Si on Al's site next to Ti on Al's site in wurtzite AlN (space group P63mc) (charge -1, C1 symmetry) was studied in PBEsol at r2SCAN's lattice, where its bond length Si-N (the shortest at the defect) equals 1.692 Å.